Formula & Symmetry & Case & Method & Result \\
\hline
B20 cobalt monogermanide & P213, cubic & - & GGA-PBE & volume 13 A^3/atom \\
Al3PAs2 & P3m1, trigonal & - & GGA-PBEsol & elastic stiffness c13 40.65 GPa; elastic stiffness c33 149.3 GPa; elastic stiffness c44 36.52 GPa \\
NiCu2Al & F-43m, cubic & - & GGA-PBE & lattice constant a 5.794 Å; density 7.266 g cm⁻³; avg. NN distance r_NN 2.509 Å \\
ordered Mg0.5Cd0.5Te & P-4m2, tetragonal & +2.4% uniaxial strain along [001] & GW (G0W0 from PBE) & calculated E_g 2.5 eV \\